Calculated properties

Calculations on an Nb atom inserted into amorphous Mo₂C (starting positions at the largest voids, after relaxation, mean over sites) with DFT-r2SCAN (remark: a learned potential made the glass) yield a q_Bader(Nb) at the lowest-barrier saddle point of 1.04 e, a Nb Bader volume in the transition state for the lowest-barrier migration hop of 14.0 Å3, a magnetic moment of Nb at the easiest hop's saddle of 0 Bohr magnetons and a nearest-neighbor distance of Nb at the saddle point of the lowest-barrier hop of 2.20 angstrom.